DFT results

compound & symmetry & case & functional & remark & result \\
\hline
monoclinic In$_5$ZnPd$_6$ & No. 12 & - & PBEsol & - & density of states N(E) averaged over approximately E$_F$ ± 0.4 eV 0.353 states/eV per atom \\
La2Pd3IrSn4 & P-4m2 & neutral Sn vacancy (site 1 of 3), 30-atom cell & HSE06 & doubtful: the cell's symmetry or starting geometry may have kept it from a lower structure & density of states N(E) averaged over approximately E$_F$ ± 0.4 eV 0.526 states/eV per atom \\
CoNiCuAl2 & P3m1 & neutral Co interstitial, 30-atom cell & PBEsol & - & density of states N(E) averaged over approximately E$_F$ ± 0.4 eV 0.628 states/eV per atom \\
orthorhombic Al$_2$Co$_5$Ir & No. 38 & platinum incorporated on the iridium sublattice, sublattice concentration 1/4 & r²SCAN & doubtful: the cells may differ in a second way, such as a distortion that only some of them made, so their differences needn't come from the stated change & density of states N(E) averaged over approximately E$_F$ ± 0.4 eV 0.821 states/eV per atom; degree of spin polarisation around E$_F$ -65.23 %; M$_{tot}$ per cell 33.49 Bohr magnetons; maximum spin magnetic moment on a single atom 1.904 Bohr magnetons \\
monoclinic Nb$_3$Ta$_2$C$_4$ & No. 12 & neutral tantalum on the niobium site (6-fold site), 27-site supercell & r²SCAN & - & density of states N(E) averaged over approximately E$_F$ ± 0.4 eV 0.313 states/eV per atom \\
tetragonal InY$_3$La$_{12}$ & No. 123 & - & HISS & - & density of states N(E) averaged over approximately E$_F$ ± 0.4 eV 1.144 states/eV per atom \\
La3PdAl3Si2 & P31m & - & HISS & - & density of states N(E) averaged over approximately E$_F$ ± 0.4 eV 0.371 states/eV per atom \\
tetragonal Au$_6$Mg & No. 123 & lithium incorporated on the gold sublattice (8-fold site), sublattice concentration 1/24 & SCAN+rVV10 & - & density of states N(E) averaged over approximately E$_F$ ± 0.4 eV 0.265 states/eV per atom \\